Computed values

Q: What does r2SCAN+rVV10 give for monoclinic Ba$_5$GaI$_5$ (space group C2/m)?
A: The states at the Fermi level per eV per atom of its element (Ba 5d) is 0.25, the states at the Fermi level per eV per atom of its element (Ga 4s) is 0.002, the states at the Fermi level per eV per atom of its element (Ga 4p) is 0.83 and the states at the Fermi level per eV per atom of its element (I 5p) is 0.013.

Task: estimate the r²SCAN result for triclinic La$_3$IrGa (space group P-1).
Answer: states at the Fermi level per eV per atom of its element (La 5d) 0.80, states at the Fermi level per eV per atom of its element (La 4f) 0.083, states at the Fermi level per eV per atom of its element (Ir 5d) 0.18, states at the Fermi level per eV per atom of its element (Ga 4s) 0.028 and states at the Fermi level per eV per atom of its element (Ga 4p) 0.38

Q: What does r²SCAN give for tetragonal HfNi$_2$ZnAl$_4$ (space group I4/mmm)?
A: The states at the Fermi level per eV per atom of its element (Hf 5d) is 0.92, the states at the Fermi level per eV per atom of its element (Ni 3d) is 0.48, the states at the Fermi level per eV per atom of its element (Zn 3d) is 0.018 and the states at the Fermi level per eV per atom of its element (Al 3p) is 0.20.

Q: What does r²SCAN give for tetragonal La$_2$NiPt$_3$Si$_4$ (space group P-4m2)?
A: The states at the Fermi level per eV per atom of its element (La 5d) is 0.72, the states at the Fermi level per eV per atom of its element (La 4f) is 0.088, the states at the Fermi level per eV per atom of its element (Ni 3d) is 0.86, the states at the Fermi level per eV per atom of its element (Pt 5d) is 0.27 and the states at the Fermi level per eV per atom of its element (Si 3p) is 0.39.